Compound  Space group  Case  Functional  Remark  Average rate of phonon scattering by defects at 2 THz [ns⁻¹]  Average rate of phonon scattering by defects at 3 THz [ns⁻¹]  Average rate of phonon scattering by defects at 4 THz [ns⁻¹]  Average rate of phonon scattering by defects at 6 THz [ns⁻¹]  Average rate of phonon scattering by defects at 8 THz [ns⁻¹]  Average rate of phonon scattering by defects at 12 THz [ns⁻¹]
alpha-Al2O3  R-3c  S on O's site, charge +4, S relaxed off the site, like an interstitial beside a vacancy, no free-carrier scattering, 1e20 defects/cm³  HSE06 (partly with r2SCAN force constants) + T-matrix and Boltzmann transport  the same calculation in r2SCAN missed its lab check on dopants that give free carriers; the defect's scattering is probably a little low  5.1  46  120  350  310  290